## orthorhombic CaCl$_{2}$ (010) (space group No. 58), 13.0 Å thick layer
DFT-PBEsol results
E$_{vac}$ − E$_{CBM}$: 2.5 eV

## ordered SnS$_{0.5}$Se$_{1.5}$ (space group No. 6)
DFT (LDA) results
calculated minimum vertical band gap: 0.618 eV

## HgZnTe2 (space group P3m1), (11-20) surface, 6.8 Å film
DFT-PBE results
ionization energy: 5.3 eV

## PbSn$_{2}$O$_{3}$ (lead tin oxide) (space group No. 11), sheet, 2 ML
DFT (LDA) results
ionization energy: 4.2 eV

## ordered In$_{0.5}$Ga$_{0.5}$AlSe$_{3}$ (space group No. 146)
DFT-PBEsol results
calculated energy gap: 0.2 eV

## Mo2SSe3 (space group P2/m), sheet, 1 layer
PBE+D3(BJ) results
cleavage energy: 0.6 J m⁻²

## ordered Hf$_{0.5}$Ti$_{0.5}$Si$_{2}$ (space group No. 38), neutral Vac$_{\mathrm{Si}}$ center (site 2 of 4), 30-atom supercell
DFT-r2SCAN results
density of states within about 0.4 eV of the Fermi energy: 0.265 states/eV per atom

## Si$_{3}$CGe$_{2}$ (space group No. 156), neutral Vac$_{\mathrm{C}}$ center (4-fold site), vs. pure elements, 36 atoms/cell
PW91 results
remark: doubtful: it includes the strain energy of another functional's geometry
formation energy: -1.8 eV

## naquite (FeSi), (001)-oriented surface, 6.6 Å thick layer
SevenNet-l3i5 (machine-learned potential) results
surface energy per unit area: 1.9 J m⁻²

## RhCuAl4 (space group I422), Zn substituting for Al, 1 in 16
DFT-PBEsol results
density of states within about 0.4 eV of the Fermi energy: 0.420 states/eV per atom

## V-Ru-Fe compound V$_{2}$RuFe (space group No. 123)
DFT-PBEsol results
ΔE$_{f}$: -0.2 eV per atom

## ordered CuAl$_{0.5}$Ga$_{0.5}$S$_{2}$ (space group No. 164), neutral Vac$_{\mathrm{Ga}}$ center, 32-atom supercell
AM05 results
remark: doubtful
total magnetization of the cell: 0.007 μ_B
highest spin magnetic moment among all atomic sites: 0.001 μ_B